Simulation summary

At the r²SCAN level, the (100) surface of HfNb2VC4 (space group I4/mmm) (11.1 Å film) shows a work function φ of 3.66 eV. At the HSE level, the (100) surface of TiPtAu (space group P4/nmm) (10.1 Å film) shows an average DOS within approximately ±0.2 eV of the Fermi level of 0.490 states/eV per atom. At the HISS level, a two-dimensional crystal of Cu$_2$SnCl$_6$ (space group No. 146) (1 monolayer) shows an ionization energy of 7.61 eV. According to r2SCAN+D4, a neutral sulfur monovacancy (V$_{S}$) (site 2 of 3) in NaAlP$_2$S$_6$ (space group No. 43) (40-atom simulation cell) has a theoretical largest energy gap near the Fermi level of 2.569 eV and a theoretical energy gap between occupied and unoccupied states of 2.569 eV. At the GGA-PBEsol level, the (100) surface of Ag5Cu4 (space group Fmm2) (7.8 Å film) shows a γ$_{surf}$ of 1.32 J m⁻². According to HISS, IrCo$_7$Ni$_2$ (space group No. 12) has a total magnetic moment per atom of 1.66 μB/atom. At the TM level, Au$_5$Ag$_2$ (space group No. 15) shows a theoretical energy band gap of 0.00 eV. At the rSCAN level, the (001) surface of NaAsS2 (space group C2/c) (11.0 Å film) shows an ionization energy of 5.36 eV. At the r²SCAN level, ScNiAl (space group No. 157) shows an average DOS within approximately ±0.4 eV of the Fermi level of 0.674 states/eV per atom. According to HSE12s, RhBi$_4$ (space group No. 125) has an average DOS within approximately ±0.2 eV of the Fermi level of 0.488 states/eV per atom. At the GGA-PBEsol level, TaNbC2 (space group R3m) shows a formation enthalpy of -0.60 eV atom⁻¹. At the MACE-MPA-0 (machine-learned potential) level, a neutral carbon monovacancy (V$_{C}$) (site 8 of 8) in Hf$_5$Zr$_3$C$_8$ (space group No. 156) (48-atom supercell, elemental reference states) shows a ΔE$_f$ of 0.42 eV. According to LDA, a (11-20)-oriented Hf$_6$CN$_2$ surface (space group No. 162) (11.1-Å-thick slab) has a work function φ of 3.45 eV. According to HSE06+D3(BJ), a neutral Pt vacancy (site 4 of 5) in Pt5S4Se5Te (space group P3m1) (45-atom cell, from the pure elements) (remark: doubtful: it includes the strain energy of another functional's geometry) has a ΔE$_f$ of 4.58 eV. At the r²SCAN level, a (11-20)-oriented BaPdGe$_2$ surface (space group No. 166) (6.4-Å-thick slab) (remark: doubtful) shows an average DOS within approximately ±0.2 eV of the Fermi level of 0.500 states/eV per atom. According to r²SCAN, the (110) surface of RhGaSb (space group F-43m) (8.6 Å film) has an average nearest-neighbor distance of 2.553 Å, a geometric slab thickness excluding atomic radii of 6.939 Å and a minimum distance between any two atoms of 2.453 Å.